We ran r2SCAN+U on Cr$_{2}$Ca$_{2}$O$_{7}$ in P$\bar{1}$, No. 2 and found that its volume magnetization μ$_{0M}$ is 0.16 T.
When C$_{5}$H$_{5}$BrN$_{2}$ in P2$_{1}$/c, No. 14 is calculated with r2SCAN+rVV10, the K$_{0}$ is 12 GPa.
We ran r²SCAN on HfZr2Ir2In3 in Amm2 and found that its K$_{0}$ is 138 GPa.
When SrLa2Co in R3m is calculated with r²SCAN, the N(E$_{F}$) is 0.73 per eV per atom.
When BrF$_{3}$ in Cmc2$_{1}$, No. 36 is calculated with r2SCAN+rVV10, the EFG V$_{zz}$ (Br) is -158 ×10²¹ V/m², the asymmetry parameter η of the Br EFG tensor is 0.08, the absolute value of eQV_zz/h at the bromine nucleus is 1178 MHz and the highest ν$_{NQR}$(Br) is 590 MHz.
We ran r²SCAN on ErCuSb2 in P4/nmm and found that its mean interband ε″ (800–2500 nm) is 17.
When V$_{3}$NiO$_{8}$ in P1, No. 1 is calculated with r2SCAN+U, the C45 is 0.6 GPa, the C46 is 0.0 GPa and the C56 is -2.6 GPa.
When In$_{5}$AgCa$_{2}$ in Cmcm, No. 63 is calculated with r²SCAN, the 3d-projected local density of states at the Fermi level per eV per calcium atom is 0.36, the 4d-projected local density of states at the Fermi level per eV per silver atom is 0.028, the 5s-projected local density of states at the Fermi level per eV per indium atom is 0.053 and the 5p-projected local density of states at the Fermi level per eV per indium atom is 0.28.
We ran r²SCAN on AgPd$_{5}$As in P4/mmm, No. 123 and found that its V/N is 16.0 Å³ per atom.
When Co2O(CO3)2 in C2 is calculated with r2SCAN+U, the electron effective mass m$_{n}$* (density of states) is 19 mₑ, the conduction-band effective DOS at room temperature is 2.1e+21 cm^-3, the E(next same-spin CB) − E(lowest CB) is 0.06 eV, the valence-band hole effective mass is 8.4 mₑ, the hole DOS effective mass is 11 mₑ and the N$_{v}$ at room temperature is 8.8e+20 cm^-3.
When NiCa$_{2}$TeO$_{6}$ in P2$_{1}$/c, No. 14 is calculated with r2SCAN+U, the AFM–PM transition temperature T$_{N}$ is 6.3 K, the mean-field ordering temperature is 13 K, the Curie–Weiss θ is -28 K, the magnon bandwidth W is 5.7 meV and the highest magnon speed is 3.4 km/s.
When MgPo in F$\bar{4}$3m, No. 216 is calculated with r2SCAN+rVV10, the formation energy is -0.73 eV/atom.
When Sn$_{4}$Pd$_{3}$MgBa$_{2}$ in P$\bar{4}$m2, No. 115 is calculated with r²SCAN, the wavelength of the reflectance dip is 450 nm and the reflectance at the dip is 28 %.
We ran r²SCAN on Au$_{2}$AgCa$_{2}$ in P4/mbm, No. 127 and found that its unscreened intraband plasma energy is 4.44 eV, its minimum Drude plasma frequency over polarization directions is 4.25 eV, its energy of the lowest plasmon mode is 2.56 eV, its width of the transparent region above the plasmon frequency is 0.00 eV, its plasmonic FOM (−Re ε/Im ε) at 633 nm is 1.1 and its solar absorptance at zero transmittance is 33 %.
When CoSbSe in Pmn2$_{1}$, No. 31 is calculated with r²SCAN, the 3d-projected local density of states at the Fermi level per eV per cobalt atom is 0.19, the 5s-projected local density of states at the Fermi level per eV per antimony atom is 0.016, the 5p-projected local density of states at the Fermi level per eV per antimony atom is 0.041 and the 4p-projected local density of states at the Fermi level per eV per selenium atom is 0.076.
We ran r2SCAN+rVV10 on RbHgInI4 in C2/m and found that its average Rb Bader charge is 0.85 e, its average Hg Bader charge is 0.00 e, its average In Bader charge is 1.11 e and its average I Bader charge is -0.49 e.
When CsTe$_{2}$O$_{6}$ in Fd$\bar{3}$m, No. 227 is calculated with r²SCAN, the shear modulus of elasticity is 60.6 GPa, the Young's modulus E is 156 GPa, the Poisson's coefficient ν is 0.28, the density ρ is 5.64 g/cm^3, the K is 120 GPa and the universal anisotropy index A^U is 0.09.
We ran r²SCAN on PtAgSr$_{3}$O$_{6}$ in R$\bar{3}$c, No. 167 and found that its shear modulus of elasticity is 53.6 GPa, its Young's modulus E is 138 GPa, its Poisson's coefficient ν is 0.29, its density ρ is 7.01 g/cm^3, its K is 111 GPa and its universal anisotropy index A^U is 0.08.
When WTlKF$_{6}$ in P$\bar{3}$1c, No. 163 is calculated with r2SCAN+U, the EFG V$_{zz}$ (W) is 39.3 ×10²¹ V/m², the asymmetry parameter η of the W EFG tensor is 0.00, the EFG V$_{zz}$ (F) is 8.10 ×10²¹ V/m² and the asymmetry parameter η of the F EFG tensor is 0.35.
When RbCu$_{2}$(CN)$_{3}$·H$_{2}$O in P2$_{1}$/c, No. 14 is calculated with r2SCAN+rVV10, the valence-band separation E$_{v1}$ − E$_{v2}$ is 0.00 eV.
When PdNiGe$_{2}$ in Pmc2$_{1}$, No. 26 is calculated with r²SCAN, the K$_{0}$ is 143 GPa.
We ran r2SCAN+U on CoFeAlO4 in P41 and found that its electron effective mass is 17.00 mₑ.
We ran r2SCAN+rVV10 on PtAgTe$_{4}$ in P2/m, No. 10 and found that its shear modulus of elasticity is 27.8 GPa, its Young's modulus E is 70.5 GPa, its Poisson's coefficient ν is 0.27, its density ρ is 8.69 g/cm^3, its K is 48.3 GPa and its universal anisotropy index A^U is 1.3.
When Sn$_{2}$InBa$_{6}$ in Immm, No. 71 is calculated with r²SCAN, the V/N is 46.8 Å³ per atom.